DFT results

| Formula | Symmetry | Case | expt. | Method | Result |
|---|---|---|---|---|---|
| MgTi$_{2}$FeIr$_{2}$Ga$_{2}$ | No. 115 | - | - | r²SCAN | unit cell dimension a 4.290 Å; c lattice constant 6.243 Å |
| stannite-type Cu$_{2}$HgSiTe$_{4}$ | - | gold incorporated on the copper sublattice (Au$_\text{Cu}$), on 1 of 8 sublattice sites | - | r²SCAN | unit cell dimension a 6.181 Å; c lattice constant 11.88 Å; average distance from the impurity site to the 4 nearest atoms 2.710 Å; relative variation of the volume per atom 1.242 % |
| YFe$_{2}$O$_{4}$ | No. 10 | cobalt incorporated on the iron sublattice (Co$_\text{Fe}$), on 1 of 8 sublattice sites | - | r²SCAN | unit cell dimension a 5.985 Å; b 3.493 Å; c lattice constant 8.538 Å; average distance from the impurity site to the 5 nearest atoms 2.057 Å; relative variation of the volume per atom -0.058 % |
| In$_{4}$Al$_{3}$P$_{6}$As | No. 160 | tin incorporated on the indium sublattice (Sn$_\text{In}$) (site 1 of 4), on 1 of 12 sublattice sites | - | r²SCAN | unit cell dimension a 4.063 Å; c lattice constant 70.25 Å; average distance from the impurity site to the 4 nearest atoms 2.608 Å; relative variation of the volume per atom 0.549 % |
| Cd$_{5}$Zn$_{5}$S$_{8}$Se$_{2}$ | No. 8 | tellurium incorporated on the selenium sublattice (Te$_\text{Se}$) (site 2 of 2), on 1 of 4 sublattice sites | - | r²SCAN | unit cell dimension a 29.00 Å; b 4.003 Å; c lattice constant 8.079 Å; average distance from the impurity site to the 4 nearest atoms 2.679 Å; relative variation of the volume per atom 1.170 % |
| ScAu$_{2}$AgGa$_{2}$ | No. 164 | - | - | r²SCAN | unit cell dimension a 4.456 Å; c lattice constant 6.164 Å; mass density 10.75 g/cm³; average distance from each atom to its closest neighbor 2.707 Å; minimum atomic pair distance r$_{min}$ 2.575 Å |
| LaCu$_{2}$P$_{2}$ | No. 164 | - | - | r²SCAN | unit cell dimension a 3.976 Å; c lattice constant 6.727 Å; mass density 5.913 g/cm³; average distance from each atom to its closest neighbor 2.469 Å; minimum atomic pair distance r$_{min}$ 2.343 Å |
| Fr2PdSe2 | Immm | - | - | HSE | unit cell dimension a 3.891 Å; b 7.989 Å; c lattice constant 10.97 Å |
| cubic perovskite strontium metasilicate | - | yttrium incorporated on the strontium sublattice (Y$_\text{Sr}$), on 1 of 8 sublattice sites | - | r²SCAN | unit cell dimension a 3.679 Å; average distance from the impurity site to the 12 nearest atoms 2.540 Å; relative variation of the volume per atom 1.718 % |
| alpha-copper indium selenide | - | - | a = 5.76 Å | GGA-PBEsol | unit cell dimension a 5.776 Å; c lattice constant 11.59 Å |
| Mg$_{2}$BiO$_{4}$ | No. 141 | - | - | r²SCAN | unit cell dimension a 6.247 Å; c lattice constant 8.834 Å |
| Pt$_{2}$Bi$_{3}$Te | No. 147 | - | - | r²SCAN | unit cell dimension a 8.149 Å; c lattice constant 5.642 Å |
| W3ReSe8 | Imm2 | S-on-Se substitution (SSe) (site 4 of 4), site fraction 1/16 | - | r²SCAN+rVV10 | unit cell dimension a 3.282 Å; b 26.30 Å; c lattice constant 5.696 Å; average distance from the impurity site to the 3 nearest atoms 2.388 Å; relative variation of the volume per atom -0.565 % |
| Cd$_{5}$ZnS$_{5}$Se | No. 146 | tellurium incorporated on the sulfur sublattice (Te$_\text{S}$) (site 3 of 3), on 1 of 10 sublattice sites | - | r²SCAN | unit cell dimension a 7.219 Å; c lattice constant 20.38 Å; average distance from the impurity site to the 4 nearest atoms 2.782 Å; relative variation of the volume per atom 2.670 % |
| Ag9Ga2Sn | P4/mmm | Cd substituting for Ag (site 2 of 4), 1 in 18 | - | r²SCAN | unit cell dimension a 4.318 Å; c lattice constant 11.45 Å; average distance from the impurity site to the 12 nearest atoms 2.949 Å; relative variation of the volume per atom 1.011 % |
| TiSiC$_{2}$ | No. 115 | boron incorporated on the carbon sublattice (B$_\text{C}$), on 1 of 16 sublattice sites | - | r²SCAN | unit cell dimension a 3.199 Å; c lattice constant 4.641 Å; average distance from the impurity site to the 4 nearest atoms 2.079 Å; relative variation of the volume per atom 1.135 % |
| Nb$_{4}$ZnSi | No. 124 | - | - | r²SCAN | unit cell dimension a 6.226 Å; c lattice constant 5.104 Å; mass density 7.806 g/cm³; average distance from each atom to its closest neighbor 2.608 Å; minimum atomic pair distance r$_{min}$ 2.552 Å |
| Ga$_{6}$PAs$_{4}$Sb | No. 8 | germanium incorporated on the gallium sublattice (Ge$_\text{Ga}$) (site 1 of 6), on 1 of 18 sublattice sites | - | r²SCAN | unit cell dimension a 14.95 Å; b 4.058 Å; c lattice constant 9.636 Å; average distance from the impurity site to the 4 nearest atoms 2.518 Å; relative variation of the volume per atom 0.602 % |
| Ga4SnSb2Te | I-42m | - | - | r²SCAN | unit cell dimension a 6.170 Å; c lattice constant 12.36 Å |
| Ta4InPbC2 | Amm2 | - | - | r²SCAN | unit cell dimension a 14.23 Å; b 3.214 Å; c lattice constant 5.574 Å; mass density 13.94 g/cm³; average distance from each atom to its closest neighbor 2.398 Å; mean Pb–neighbor distance (12 nearest neighbors) 3.137 Å |
| RuWO$_{5}$ | No. 38 | phosphorus incorporated on the oxygen sublattice (P$_\text{O}$) (next to 2 Ru and 1 W), on 1 of 20 sublattice sites | - | r²SCAN | unit cell dimension a 3.725 Å; b 3.841 Å; c lattice constant 13.15 Å; average distance from the impurity site to the 3 nearest atoms 2.325 Å; relative variation of the volume per atom 4.715 % |
| PdCu$_{6}$Zn | No. 187 | platinum incorporated on the palladium sublattice (Pt$_\text{Pd}$), on 1 of 6 sublattice sites | - | r²SCAN | unit cell dimension a 5.163 Å; c lattice constant 4.223 Å; average distance from the impurity site to the 12 nearest atoms 2.593 Å; relative variation of the volume per atom 0.102 % |
| purple plague (AuAl2) | Fm-3m | - | a = 5.997 Å (293 K, specimen composition Al1.95Au, X-ray diffraction) | r²SCAN | unit cell dimension a 6.006 Å |
| V$_{5}$Ir | No. 65 | - | - | r²SCAN | unit cell dimension a 4.297 Å; b 12.52 Å; c lattice constant 2.955 Å; mass density 9.342 g/cm³; average distance from each atom to its closest neighbor 2.540 Å; minimum atomic pair distance r$_{min}$ 2.524 Å |
| SrMnP | No. 129 | - | - | GGA-PBEsol | unit cell dimension a 3.743 Å; c lattice constant 9.186 Å |
| La$_{6}$RhSb$_{2}$ | No. 157 | - | - | r²SCAN | unit cell dimension a 8.749 Å; c lattice constant 4.228 Å |
| In$_{3}$P$_{2}$As | No. 1 | silicon incorporated on the phosphorus sublattice (Si$_\text{P}$) (site 1 of 3), on 1 of 12 sublattice sites | - | r²SCAN | unit cell dimension a 5.971 Å; b 7.314 Å; c lattice constant 8.459 Å; average distance from the impurity site to the 4 nearest atoms 2.563 Å; relative variation of the volume per atom 0.364 % |
| CuTi$_{2}$Te$_{4}$ | No. 141 | - | - | r²SCAN | unit cell dimension a 8.036 Å; c lattice constant 11.36 Å |
| KSrBr3 | R-3 | - | - | HSE | unit cell dimension a 7.978 Å; c lattice constant 21.87 Å |
| BaPd$_{6}$Sb$_{4}$ | No. 187 | cadmium incorporated on the antimony sublattice (Cd$_\text{Sb}$) (9-fold site), on 1 of 12 sublattice sites | - | r²SCAN | unit cell dimension a 7.716 Å; c lattice constant 4.342 Å; average distance from the impurity site to the 9 nearest atoms 2.841 Å; relative variation of the volume per atom 0.033 % |
| Ti$_{3}$TaAl$_{2}$C$_{2}$ | No. 156 | niobium incorporated on the titanium sublattice (Nb$_\text{Ti}$) (site 2 of 3), on 1 of 12 sublattice sites | - | r²SCAN | unit cell dimension a 3.058 Å; c lattice constant 13.79 Å; average distance from the impurity site to the 3 nearest atoms 2.145 Å; relative variation of the volume per atom 0.274 % |
| LaAuGe | - | (11$\bar{2}$0) slab, film thickness ~9 Å, plane indexed on the ordered lattice | - | GGA-PBEsol | unit cell dimension a 4.116 Å; b 7.658 Å; average distance from each atom to its closest neighbor 2.718 Å; thickness excluding van der Waals radii 7.057 Å |